Simulation summary

vdW-DF-cx run on MgZr2Mo [P4/mmm] finished: calculated band gap = 0.00 eV
DFT (PBEsol) run on Al4NAs3 [C2], neutral As vacancy (site 1 of 2), 48-atom cell, from the pure elements finished: defect formation energy = 1.30 eV
r2SCAN meta-GGA run on Pt4MgGa5 [Cm] finished: avg. distance from Mg to its 6 NNs = 2.726 angstrom, avg. distance from Ga to its 6 NNs = 2.648 angstrom
r2SCAN+rVV10 run on SrBiO₃ [C2/c] finished: calculated maximum gap around the Fermi energy = 0.892 eV, calculated ε(lowest unoccupied) − ε(highest occupied) = 0.892 eV
PBE0 run on Rb₄Zn₂PbSn [Amm2], neutral Pb-on-Zn antisite, periodic cell with 32 atoms (remark: doubtful) finished: calculated maximum gap around the Fermi energy = 0.991 eV, calculated ε(lowest unoccupied) − ε(highest occupied) = 0.991 eV, total spin moment m_s of the cell = 2 μ_B
MACE-MPA-0 (machine-learned potential) run on PtPd₂Te₄Se₂ [Cm], Se-site S (next to 3 Pd), 1/6 substitution finished: substitution energy = 0.24 eV
r2SCAN+rVV10 run on CoPdSi [P4/nmm], (100) face, 10.5 Å thin film finished: density of electronic states g(E) within roughly 0.2 eV on either side of the Fermi level = 0.491 states/eV per atom, electron spin polarization in an energy window around E_F = 6.86 %, maximum spin magnetic moment on a single atom = 1.459 μ_B
HSE06 hybrid DFT run on Hf₄GePN₂ [P6̄m2], (112̄0) face, 4.9 Å thin film finished: calculated band gap = 0.00 eV
DFT (PBEsol) run on InAl₇P₄As₄ [Pm], P-site Si (site 2 of 4), 1/16 substitution finished: substitution energy = 2.41 eV
rev-vdW-DF2 run on BaAuSn [P6₃/mmc] (remark: doubtful: it includes the strain energy of another functional's geometry) finished: ΔE_f = -0.66 eV per atom
r2SCAN meta-GGA run on Sr₃ZnPtO₆ [R3̄c], Zn-site Cu, 1/4 substitution finished: a-axis length = 9.601 angstrom, c = 11.26 angstrom, mean distance between the dopant and its 6 nearest neighbours = 2.267 angstrom, ΔV/V (per-atom volumes) = 0.296 %
DFT-LDA run on Ti4N2AsSb [P-6m2], Si substituting for As, 1 in 4 finished: density of electronic states g(E) within roughly 0.4 eV on either side of the Fermi level = 0.554 states/eV per atom
HSE06 hybrid DFT run on Zr₂CoGe [P2₁/m], (001) face, 13.7 Å thin film finished: E_vac − E_F = 2.85 eV
TM run on InGa₅P₃Sb₃ [P1], neutral Sb-on-Ga antisite (site 5 of 5), pure-element reservoirs, 24-atom supercell (remark: doubtful: it includes the strain energy of another functional's geometry) finished: defect formation energy = 1.76 eV
r2SCAN meta-GGA run on MgCd₃Hg₄Te₈ [Pm] finished: a-axis length = 8.000 angstrom, unit-cell parameter b = 4.636 angstrom, c = 15.20 angstrom
vdW-DF-cx run on CdHg₄Se₄Te [I4̄m2], (100) face, 4.4 Å thin film finished: EA = 4.24 eV